cubic rhodium in Fm-3m, No. 225, (111)[11-2] shear superimposed on a constant hydrostatic tensile stress of 2 GPa, other stress components relaxed, stress and strain relative to the hydrostatic state by r2SCAN -> lowest phonon frequency at 12.2% shear strain (small-supercell wavevectors, translational modes excluded, negative if imaginary) 1.02 THz
monoclinic HfO2 in P21/c, vacancy of O, charge -1, spin 1/2, on the O site with 4 Hf at a mean 2.20 Å, about C1 symmetry, nucleus: O with 3 Hf at 2.02 to 2.10 Å, 2.08 Å from the atom with the most spin by r2SCAN on HSE06 geometries -> ¹⁷O quadrupolar coupling constant C_Q 0.81 MHz, spin density integrated over the atom's Voronoi cell 0.048 electrons